Simulation summary

With r2SCAN+rVV10, we obtain for 4H-SiC(000-1), with one H on each top C atom, after replacing 6.1 H per nm² by Cl (0.98 nm² cell) (remark: from a provisional projection; on the hexagonally stacked one of this polytype's two terraces) a mean Cl-C ICOHP for added chlorine bonded to 1 C of -7.15 eV and a mean chlorine–carbon bond order (ICOBI) for added chlorine bound to 1 C of 0.93.